Simulation summary

With RPBE//r2SCAN+rVV10, we obtain for the etch step (*O)3Si(OH) + HF(g) + HF(g) → (*O)3SiF + HF(g) + H2O(g) (HF replacing OH, with a second HF as the proton's relay) on SiO2 (amorphous, free surface OH: 1.4 nm⁻²) (Si site with initial Si-O bond lengths of 1.62, 1.64, 1.64 and 1.66 Å, cleavage of the 1.62 Å bond, 1.45 nm² surface cell) (remark: not checked against measurements; one patch of a glass that a learned potential made; one site of one small amorphous model; the surface is metastable, as it has a lower form) a co-adsorption energy of the two reactant molecules (negative if bound) of -0.40 eV.